First-principles data

When a Ru atom (in HORu; bonded to O, and to 2 O of the surface) of the adsorbed product of the step O-Ru(EtCp)* + H2O + H2O → O-Ru(OH)* + EtCpH + H2O (earlier: Ru(EtCp)(dmpd) binds at O-H and loses dmpd as Hdmpd; dmpd = 2,4-dimethylpentadienyl) on (101) surface of α-cristobalite SiO2 with a single-silanol density of 4.9 nm⁻² (surface concentration Γ = 0.61 nm⁻²) is calculated with r2SCAN on r2SCAN+rVV10 geometries (remark: the product may have lower forms; less sure, as electrons probably drifted into a level that the hole pulls down), the final-state Bader charge of Ru, including the core-hole charge is 1.18 e, the μ_spin(Ru) with the core hole is 2.48 Bohr magnetons and the adsorbate Bader electron gain in the core-hole state (overstates charge transfer) is 0.69.
When a freestanding (110)-oriented rutile SnO2 (P42/mnm) film 6 cation layers thick (p(2×1), clean surfaces, 2 Al on Sn sites plus 1 O vacancy per 43 Å², dopants one cation layer below the surface) is calculated with r2SCAN on r2SCAN+rVV10 geometries (remark: the same calculation in r2SCAN+rVV10 missed its lab check), the dopant segregation energy referenced to the central layers of the film (negative values favour segregation) is 0.103 eV per Al.
We ran r2SCAN+rVV10 on K in an interstitial position (K_i) in rhombohedral Sb2Te3 and found that its Bader charge on K for defect charge state q = +1 is 0.71 e.
We ran DFT (r2SCAN) on a Tc atom occupying a Ti lattice site (TcTi) in antiferrodistortive SrTiO3 (net spin moment: 0 μB for charge +3, 1 μB for charge +2) (remark: depends on the cell's size; may include a distortion of the host itself; such values missed their lab check) and found that its E_rel (q = +3, from the q = +2 geometry) is 0.73 eV, its HR factor, q = +3, starting at the q = +2 geometry is 15, its energy of the effective phonon mode at charge +3, 1D configuration coordinate for the +3/+2 transition is 36 meV, its E_rel (q = +2, from the q = +3 geometry) is 0.74 eV, its HR factor, q = +2, starting at the q = +3 geometry is 15 and its energy of the effective phonon mode at charge +2, 1D configuration coordinate for the +3/+2 transition is 37 meV.